[RPBE//r2SCAN+rVV10] amorphous SiO2 with 4.1 OH per nm², etch step (*O)SiF3 + HF(g) + NH3(g) → *OH + NH3(g) + SiF4(g) (HF breaking the last Si-O back bond, with NH3 as the proton's relay; once the site has reacted with 1 HF), at a site where one Si atom starts bonded to F at 1.56, F at 1.57, F at 1.57, O at 1.59 Å, 1.45 nm² cell (remark: not checked against measurements; one patch of a glass that a learned potential made; one site of one small amorphous model; the product is barely a minimum; the surface is metastable, as it has a lower form): energy of the adsorbed products relative to the separated reactants, before desorption = -0.48 eV
[r2SCAN+rVV10] NH₂/NH-terminated β-Si₃N₄(0001) with 6.0 NH₂ nm⁻² and 6.0 NH nm⁻², C atom (in C12H29N3Ta; bonded to 2 H, N and C; one of 4 alike) of the adsorbed product of the step N-H* + Ta(NtBu)(NEt2)3 → N-Ta(NtBu)(NEt2)2* + HNEt2, adsorbed at an areal density of 0.67/nm² (remark: the product may have lower forms): bond distance R(C–H) = 1.10 Å, bond distance R(C–N) = 1.46 Å, r(C-C) = 1.52 Å, height relative to the topmost heavy atom of the surface before adsorption = 3.2 Å
[RPBE//rev-vdW-DF2] the reaction MoO2Br2* → MoO2Br* + Br* on Si-terminated tetragonal MoSi2(112) precovered with 19.4 Mo per nm², 1.24 nm² cell (remark: the surface itself rearranges; the layer rearranges into a lower form than its reference; only an estimate, as no saddle converged; the clean surface's value is doubtful): transition-state energy relative to that on the clean surface, both referenced to the gas phase = -4.17 eV
[harmonic transition-state theory on optB88-vdW//rev-vdW-DF2] H₂O* → OH* + H* step on the (111) facet of Rh precovered with 1.3 hfac per nm², 1.57 nm² cell, hfac: hexafluoroacetylacetonate (remark: the same calculation in rev-vdW-DF2 missed its lab check on clean surfaces' barriers): log10 of the forward rate coefficient in s⁻¹ at 200 °C = 1.3, log10 of the forward rate coefficient in s⁻¹ at 300 °C = 3.4, log10 of the forward rate coefficient in s⁻¹ at 400 °C = 4.9, lg(k_rev/s⁻¹) at 300 °C, site-normalised, unit coverages = 6.3
[r²SCAN] amorphous In-Ga-Zn oxide (In:Ga:Zn = 1:4:1), In atom (neighbours O at 2.10, 2.14, 2.14 and 2.18 Å; H at 1.90 Å; nearest metal Ga at 3.20 Å; 1.9 Å from the defect) at interstitial H (charge -1; as H on metal; nearest metals In at 1.9 Å, In at 2.1 Å, Ga at 2.8 Å, In at 3.0 Å and Ga at 3.0 Å) (remark: such values missed their lab check, which had only other elements; a learned potential made the glass; usually not the lowest form at this charge): C_Q(¹¹⁵In) = 220 MHz, EFG asymmetry parameter η = 0.31
[PBE0-D3(BJ)//ωB97X-D3(BJ)] the reactant complex of the gas-phase protolysis Al(C2H5)2(NH2) + NH3 → Al(C2H5)(NH2)2 + C2H6, singlet (remark: not checked against measurements): enthalpy relative to the separated reactants at 298 K = -85.1 kJ/mol
[HSE06] wurtzite AlN (P63mc), Hf on Al's site next to O on N's site, charge -1, spin 1/2, about Cs symmetry, nucleus: Al with 4 N at 1.86 to 1.90 Å, 3.32 Å from the atom with the most spin, mean of 2 alike (remark: the isotropic part lacks core polarization): isotropic hyperfine parameter a for ²⁷Al = 27.2 MHz, b(²⁷Al) = (A∥ − A_iso)/2 = 1.55 MHz
[rev-vdW-DF2//r2SCAN+rVV10] LaCl₃ (bulk) (P63/m), etch reaction LaCl3(s) + HCOOH(g) → LaCl2(HCOO)(g) + HCl(g) (remark: only r2SCAN+rVV10 has a lab check's verdict): overall energy of reaction per atom etched = 2.95 eV
[optB88-vdW//rev-vdW-DF2] CH3C(CH3)NCCH3 adsorbed on Al-terminated NiAl(100) (remark: the same calculation in rev-vdW-DF2 missed its lab check): formation energy w.r.t. CH₄(g) + NH₃(g) + H₂(g) = 3.17 eV
[r2SCAN on HSE06 geometries] 3C-GaP, vacancy–Cd defect pair (V_{P}–Cd_{Ga}), charge +1, spin 1/2, about Cs symmetry, nucleus: P with 4 Ga at 2.36 to 2.37 Å, 5.8 Å from the atom with the most spin, mean of 2 alike (remark: this charge is never the stable one): spin-up minus spin-down electron count in the atom's Voronoi cell = 0.006 electrons
[transition-state theory with Eckart tunneling on PW6B95-D3(BJ)//ωB97X-D3(BJ)] the gas-phase ligand exchange SnH2Cl2 + BH3 → SnH3Cl + BH2Cl (remark: not checked against measurements; overstated, as the saddle lies below the reactants): log₁₀ of the rate coefficient in cm³ molecule⁻¹ s⁻¹ at 100 °C in the high-pressure limit = -12.5, log₁₀ of the rate coefficient in cm³ molecule⁻¹ s⁻¹ at 200 °C in the high-pressure limit = -12.7, log₁₀ of the rate coefficient in cm³ molecule⁻¹ s⁻¹ at 300 °C in the high-pressure limit = -12.7, log₁₀ of the rate coefficient in cm³ molecule⁻¹ s⁻¹ at 400 °C in the high-pressure limit = -12.8
[HSE06 on HSE06+D3(BJ) geometries] amorphous HfO₂ on single-layer WSe₂, W atom (bonded to 1 F at 2.22 Å and 5 Se at 2.49 to 2.53 Å; bonded to the added F; 3.1 Å into the monolayer WSe2 from the other interface) at a Se vacancy with added 2 F (charge 0; 1.3 Å into the monolayer WSe2 from the interface) in a stack (remark: one small model of the interface): q_IAO(W) in the ground state = 0.47 e
[r2SCAN+rVV10] bare, unpassivated (101) surface of the anatase polymorph of TiO₂, N atom (bonded to 2 H and N; donating 2 H bonds to O) of intact adsorbed N2H4, adsorbed at an areal density of 0.86/nm²: bond distance R(N–H) = 1.02 Å, r(N-N) = 1.46 Å, d_min(H···O) as H-bond donor = 2.12 Å, height relative to the topmost heavy atom of the surface before adsorption = 1.9 Å
[r2SCAN+rVV10//rev-vdW-DF2] reaction HCOOH* → HCO* + OH* on Ru(10-15) precovered with 2.2 tmm per nm², 1.35 nm² cell, tmm: trimethylenemethane (remark: the same calculation in rev-vdW-DF2 missed its lab check on clean surfaces' barriers; the layer has a lower arrangement that the search missed; counts from the reactant's rearranged layer; the search may have missed a lower arrangement of the layer; any barrier to entering the layer is left out): ETS relative to the gas-phase reactant = -0.91 eV
[ωB97M-V//r2SCAN+rVV10] β-ZrF₄(100) with one extra ZrF₄ unit, reaction Zr(N2H4)* + 4 F* → ZrF4(N2H4)(g) at the added Zr atom (originally bonded to 6 F), 1.54 nm² supercell (remark: not checked against measurements): desorption energy of the volatile etch product = 3.19 eV
[r²SCAN] an N vacancy with added F near the interface of Si3N4 on the polar faces of Al0.25Ga0.75N, 1.2 Å into the amorphous Si3N4 from interface 1, the metal face, (0001), of Al0.25Ga0.75N against Si3N4 (remark: one site in one model; not checked against measurements): F binding energy (positive if bound) relative to interstitial F 4.7 Å into amorphous Si₃N₄, Fermi level at the VBM of Al₀.₂₅Ga₀.₇₅N = 4.04 eV, EB for F relative to F_i 4.7 Å into a-Si₃N₄ (EF at Al₀.₂₅Ga₀.₇₅N midgap, EB > 0 bound) = 1.97 eV, F binding energy, EF at the bottom of the Al₀.₂₅Ga₀.₇₅N conduction band, reference interstitial F 4.7 Å into amorphous Si₃N₄, positive when bound = 0.16 eV
[r²SCAN] zinc-blende ZnS, S-on-Zn antisite defect (S_{Zn}), charge +1, Cs but nearly C2v symmetry, atom: the defect's S, with 2 S as neighbours: Einstein frequency along the stiffest axis (all other atoms fixed) = 303 cm^-1, middle principal Einstein frequency of the atom with the rest of the lattice held fixed = 271 cm^-1, Einstein wavenumber along the softest principal axis (all other atoms fixed) = 68 cm^-1
[ωB97M-V/SMD//B3LYP-D4] aqueous cleavage of the Ge-O bond of GeH2(GeH3)-OH (a cluster model of germanium) by OH⁻, 3 additional explicit water molecules, 1 M etchant, associative mechanism (remark: this method missed its lab check; the change with temperature is unreliable): effective activation Gibbs energy at 80 °C (maximum rise above the lowest preceding minimum, reactants included) = 51.4 kJ/mol, log10 of the Eyring rate constant per bond (s⁻¹) at 80 °C and 1 M etchant = 5.3
[HSE06] an O vacancy with added N near the interface of amorphous HfO2 on amorphous SiO2 (model 2), 0.3 Å into the amorphous HfO2 from interface 1 (remark: one site in one model; the glass itself may hold the carrier; the passivant doesn't stay bonded at the defect; includes a wider rearrangement of the stack; its depth differs with its charge; this method missed its lab check): (+5/+4) charge transition level above the VBM of amorphous HfO₂ = 0.77 eV
[PBEsol] amorphous InGaZnO₄ with 6.9 OH/nm², band of the C-C stretch of CH3 bonded to C (one mode per cell) at the reacting site after the step O-H* + ZnEt2 → O-ZnEt* + C2H6, 1.2 nm² surface cell (remark: one small patch, and a learned potential made the glass; the product may have lower forms): average length of the bonds undergoing the stretching vibration = 1.527 Å
[RPBE] isolated Ag adatom on strained Ti(0001) (in-plane εxx = εyy = −1.5%) (remark: not checked against measurements): lowest hopping diffusion barrier = 0.022 eV
[ωB97M-V//ωB97X-D3(BJ)] abstraction reaction Ta(CH₃)₃Cl₂ + CH₃ → Ta(CH₂)(CH₃)₂Cl₂ + CH₄ in the gas phase (remark: this method missed its lab check on activation energies): activation enthalpy at 298 K relative to the separated reactants on the doublet surface = 38.7 kJ/mol
[rev-vdW-DF2] the reaction Ni(dmap)2* → Ni(CH3N(CH3)CH2C(CH3)O)(dmap)* + H* on Ni/Si-terminated NiSi(111) precovered with 7.8 Ni per nm², 1.54 nm² cell, dmap: 1-dimethylamino-2-propoxide (remark: the barrier may be too high, as the path starts above the reactants' lowest state): C-H separation at the saddle point for the dissociating bond = 1.57 Å, ν‡ (magnitude of the imaginary frequency, fixed slab) = 699 cm^-1, net Bader charge of the adsorbate at the transition state = -0.70 e, ΔE_ZPE‡ for the forward reaction = -0.18 eV
[r2SCAN on HSE06 geometries] 3C-SiC (F4̄3m), H–P defect pair (Hᵢ–P_{Si}), 3C polytype, charge +1, spin 1/2, about C3v symmetry, nucleus: H with 1 C at 1.09 Å and 1 P at 1.72 Å, part of the defect, 1.72 Å from the atom with the most spin (remark: this charge is never the stable one): isotropic hyperfine constant a of the ¹H nucleus = -15.6 MHz, ¹H dipolar hyperfine coupling T (A∥ = a_iso + 2T) = 14.0 MHz, spin-up minus spin-down electron count in the atom's Voronoi cell = 0.041 electrons
[r2SCAN+rVV10 with HSE06 band edges] Bi₃SbTe₆ (R3̄m), Si-for-Te substitution (Si_{Te}), ordered alloy, Wyckoff 6c, site NN: 3 Bi, d_avg = 3.07 Å (remark: a charge may not be stable; this method missed its lab check): q_max (stable charge states) = 4 e
[LAK on r2SCAN geometries] amorphous 1:1:2 indium-gallium-zinc oxide, Zn atom (with a share of the trapped electrons; neighbours O at 1.97, 2.03 and 2.08 Å; nearest metal Zn at 2.42 Å; 1.64 Å from the defect) at an O vacancy with one H 2.4 Å away (charge -1; as H on metal; the missing O was bonded to 1 In, 1 Ga and 2 Zn; the metals nearest to the vacant site are Zn at 1.5 Å, Zn at 1.6 Å, In at 2.0 Å, Ga at 3.0 Å and Ga at 3.6 Å) (remark: such values missed their lab check; a learned potential made the glass; it may ionize in a larger cell; metals trap two of the electrons, and in HSE06 such forms are almost never as stable as charge +1; includes a lasting rearrangement of the glass): zinc-67 quadrupolar coupling C_Q = -12.4 MHz, EFG asymmetry parameter η = 0.82
[HSE06 on r2SCAN+rVV10 geometries] γ-InSe (R3m) with 3.12 at.% of the In sublattice occupied by Cd (5.3×10^20 cm^-3), bulk, neutral dopants in a periodic supercell, site with 3 Se and 1 In neighbors below the layer midplane (along z), pristine r2SCAN+rVV10 lattice constants, 3m site symmetry, SOC neglected (remark: not checked against measurements; another form is close in energy, and other methods may prefer it): doped-to-undoped band velocity ratio at the Fermi surface, corrected for supercell band folding = 1.01, unfolded spectral weight at the Fermi level = 84 %, Cd contribution to the band at the Fermi level = 3.9 %, percentage contribution of the replaced atom to the undoped band at the Fermi level = 0.9 %
[DD-RSH-CAM] MgZnSe2 (P-4m2), interstitial Ni, an ordered alloy: closest nickel–selenium distance, charge state +2 = 2.43 Å, closest nickel–selenium distance, charge state +1 = 2.47 Å
[r²SCAN] amorphous Ga-Zn-O with Ga:Zn = 2:1, Ga atom (bonded to 4 O; 3.09 Å from the defect) at an O vacancy (charge +2; the missing O was bonded to 2 Ga and 1 Zn; nearest metals Ga at 2.0 Å, Ga at 2.3 Å, Zn at 2.5 Å, Ga at 3.1 Å and Ga at 3.4 Å) (remark: such values missed their lab check; a learned potential made the glass; includes a lasting rearrangement of the glass; the sign means little, as η is near 1): ⁷¹Ga quadrupole coupling C_Q (eQV_zz/h) = -8.9 MHz, EFG asymmetry parameter η = 0.96
[TASK] H at an interstitial site near the interface between (0001)-oriented 4H-SiC and its Al₂O₃ overlayer, depth 3.8 Å in the amorphous Al₂O₃ from interface 2 with the C-face (0001̄) 4H-SiC, bonds to 2 O when charged +1, to 1 O when charged -1 (remark: one site in one model; shallow levels aren't counted; includes a wider rearrangement of the stack; involves a charge that breaks a bond of the interface's own; the H stays a proton, with its electrons on the stack's own atoms): stable charge state q at EF = EV (4H-SiC) = 1 e, lowest-formation-energy charge state at the 4H-SiC conduction band minimum = -1 e
[PBE0-D3(BJ)//ωB97X-D3(BJ)] gas-phase dissociative electron attachment e⁻ + SePhCl → SePh + Cl⁻ (remark: not checked against measurements): reaction threshold energy from thermochemistry at 0 K = -1.02 eV
[r2SCAN+rVV10] a single N adatom on bare MgO(100): d_min(adatom–O) at the lowest-energy adsorption site = 1.47 Å, elevation above the unadsorbed surface's outermost atom at the energetically lowest site = 1.17 Å, Bader charge in the most favourable adsorption site = -0.67 e, magnitude of the Hirshfeld atomic spin population N↑ − N↓ of the adatom at the minimum-energy site = 0.73 μ_B